Simulation summary

The (001) surface of HfZrO4 in P21/c (5.4 Å film) was studied in DFT-PBEsol, where its ionization potential equals 6.8 eV.
Within DFT-PBEsol, the (10-10) rhombohedral gallium fluoride surface (7.2 Å film) is found to have an ionization potential of 9.6 eV.
the (100) Ba4In2S5Te2 surface in P4/mbm, #127 (8.5 Å film) was studied in PBE0@PBE, where its ionization potential equals 5.9 eV.
A sheet of PtS2 was studied in DFT-r2SCAN, where its ionization potential equals 6.6 eV.
A nanosheet of PbBrCl (lead bromochloride) was studied in DFT-r2SCAN, where its ionization potential equals 7.5 eV.
A (001)-oriented surface of ZrGeO4 (zirconium germanate) in I41/a, #88 (5.3 Å film) was studied in DFT-HSE06, where its ionization potential equals 8.6 eV.
The (100) surface of Li3PS2Se2 in P-421m (15.4 Å film) was studied in DFT-PBE, where its ionization potential equals 5.9 eV.
Within DFT (LDA), a (11-20)-cut slab of GaSb (gallium antimonide) (about 8 Å thick) is found to have an ionization potential of 5.0 eV.